Calculated properties

- wurtzite ZnO, oxygen-site carbon (C(O)), defect charge +3, 1 unpaired spin, C shifted off its lattice site, akin to an interstitial-vacancy complex, no phonon scattering by electrons or holes, 1E20 defects/cc, mean over crystal directions: HSE06 (partly with r2SCAN force constants) + T-matrix and Boltzmann transport (remark: the same calculation in r2SCAN missed its lab check on dopants that give free carriers; the defect's scattering is probably a little low; leaves out scattering by the defect's spin or reorientation; rough, as an atom is too loosely held to be harmonic) phonon thermal conductivity at 300 K with mean free paths limited to 20 nm by boundary scattering 7.05 W m⁻¹ K⁻¹, phonon thermal conductivity at 300 K with mean free paths limited to 100 nm by boundary scattering 10.1 W m⁻¹ K⁻¹, phonon thermal conductivity at 300 K with mean free paths limited to 1000 nm by boundary scattering 11.7 W m⁻¹ K⁻¹
- WN (Pm-3m), interstitial K: optB86b-vdW on r2SCAN geometries (remark: not checked against measurements) E_sol(K) vs. bulk K 5.60 eV